{"compound": "Cu3Sn(0001) surface", "space_group": "P63/mmc", "system": "4.2 Å film", "method": "PET-MAD-S 1.6 (machine-learned potential)", "surface energy [J/m2]": 1.08}